First-principles data

Calculations on the gas-phase reaction GeH3(NH2) → GeH3 + NH2 with a collision-limit estimate on ωB97M-V//PBE0-D3(BJ) (remark: not checked against measurements) yield an upper-limit estimate of log10(k_∞ / s⁻¹) at T = 200 °C of -20.5, an upper-limit estimate of log10(k_∞ / s⁻¹) at T = 300 °C of -13.8 and an upper-limit estimate of log10(k_∞ / s⁻¹) at T = 400 °C of -9.2.
With rev-vdW-DF2, we obtain for MoO2Cl2 adsorbed on Si-precovered Mo(110) with 10.7 Si atoms per nm² (slab cell with a surface area of 1.12 nm²) (remark: an adsorbed state may be short-lived) a shortest Mo–Si bond length between adsorbate and surface of 2.54 Å, a shortest Cl–Si bond length between adsorbate and surface of 2.19 Å, a shortest O–Si bond length between adsorbate and surface of 1.65 Å, a longest Mo–Cl bond in the adsorbed species of 2.60 Å and a longest Mo–O bond in the adsorbed species of 1.95 Å.